Computed values

1. α-cristobalite SiO2(101) with 4.9 single silanols per nm², band of the torsion of OH bonded to Si (one mode per cell) at the reacting site after the step Hf-O-H* + TiCl4 → Hf-O-TiCl3* + HCl (earlier: HfCl4 binds at O-H and loses Cl as HCl, then H2O replaces the grafted group's Cl with OH, releasing HCl (three times)), 1.6 nm² cell: r²SCAN+rVV10 (remark: the product may have lower forms; less sure, as it couples to atoms that were held) contribution of the assigned motion to the band 68 %
2. amorphous InGaZnO4 with 6.9 OH per nm², band of the bend of OH bonded to Ga and In (mixed with the antisymmetric deformation of SiH3 bonded to O; the higher in wavenumber of 2 such; 2 modes per cell) at the reacting site before the step O-H* + O-SiH3* → (O)2SiH2* + H2 (earlier: SiH3(NiPr2) binds at O-H and loses NiPr2 as HNiPr2), 1.2 nm² cell: r²SCAN+rVV10 (remark: one small patch, and a learned potential made the glass) contribution of the assigned motion to the band 44 %
3. hydroxylated m-HfO2(-111) with 2.3 terminal and 2.3 bridging OH groups per nm², band of the bend of OH bonded to Hf and Ru (the higher in wavenumber of 2 such; one mode per cell) at the reacting site after the step O-H* + Ru(EtCp)(dmpd) → O-Ru(EtCp)* + Hdmpd (dmpd = 2,4-dimethylpentadienyl), 1.3 nm² cell: r²SCAN+rVV10 (remark: the product may have lower forms) contribution of the assigned motion to the band 77 %
4. hydroxylated α-Al2O3(0001) (15.3 bridging OH/nm²), band of the Al-O stretch of OH bonded to two Al (one mode per cell) at the reacting site after the step O-H* + RuCp2 → O-Ru(C5H5)* + CpH, 1.4 nm² cell: r²SCAN+rVV10 (remark: the product may have lower forms; less sure, as it couples to atoms that were held) contribution of the assigned motion to the band 57 %
5. β-Si3N4(0001) covered with NH2 (6.0 nm⁻²) and NH (6.0 nm⁻²), band of the bend of NH bonded to Ru and Si (mixed with the bend of CH bonded to two C and Ru; the higher in wavenumber of 2 such; one mode per cell) at the reacting site after the step N-H* + Ru(EtCp)(dmpd) → N-Ru(EtCp)* + Hdmpd (dmpd = 2,4-dimethylpentadienyl), 1.5 nm² cell: r²SCAN+rVV10 (remark: the product may have lower forms) contribution of the assigned motion to the band 48 %
6. bare Mo(110), band of the bend of NH bonded to C and two Mo (mixed with the bend of CH bonded to two C and two Mo; the highest in wavenumber of 3 such; one mode per cell) at the reacting site after the step aniline → NHPh* + H* (aniline dissociates at a bond to H), 1.1 nm² cell: r²SCAN+rVV10 (remark: the product may have lower forms) contribution of the assigned motion to the band 57 %